DFT results

Calculations on a bismuth–silicon defect pair (Bi_Si–Si_i) in Si (charge -1, Cs symmetry, atom: the defect's Si, with 4 Si and 1 Bi as neighbours) with r²SCAN (remark: further local modes may be missing) yield a single-atom spring constant k_max along the stiffest direction with all other atoms clamped of 15.3 eV/Å², an on-site force constant along the intermediate principal axis (all other atoms fixed) of 10.5 eV/Å² and a minimum principal value of the onsite force-constant tensor Φ_ii (all other atoms clamped) of 7.70 eV/Å².

Calculations on a vacancy–hydrogen defect pair (Vac_C–H_i) in 4H-SiC (4H polytype, charge +1, Cs symmetry, atom: the defect's H, with 2 Si as neighbours) with r²SCAN (remark: may depend on the cell's size and k-points) yield a single-atom spring constant k_max along the stiffest direction with all other atoms clamped of 9.35 eV/Å², an on-site force constant along the intermediate principal axis (all other atoms fixed) of 2.98 eV/Å², a minimum principal value of the onsite force-constant tensor Φ_ii (all other atoms clamped) of 2.90 eV/Å² and an E_ZP(H) − E_ZP(D) in the harmonic approximation of 60 meV.

With r²SCAN, we obtain for an arsenic–nitrogen defect pair (AsSi–NO) in alpha-quartz SiO2 (charge +1, C1 symmetry, atom: the defect's N, with 1 Si and 1 As as neighbours) a single-atom spring constant k_max along the stiffest direction with all other atoms clamped of 40.7 eV/Å², an on-site force constant along the intermediate principal axis (all other atoms fixed) of 10.1 eV/Å² and a minimum principal value of the onsite force-constant tensor Φ_ii (all other atoms clamped) of 3.82 eV/Å².

With r²SCAN, we obtain for a carbon–niobium defect pair (CO–NbHf) in m-HfO2 (charge -1, at a 4-fold site of O, C1 symmetry, atom: the defect's C, with 1 Nb, 3 Hf and 4 O as neighbours) a single-atom spring constant k_max along the stiffest direction with all other atoms clamped of 32.5 eV/Å², an on-site force constant along the intermediate principal axis (all other atoms fixed) of 16.8 eV/Å² and a minimum principal value of the onsite force-constant tensor Φ_ii (all other atoms clamped) of 14.6 eV/Å².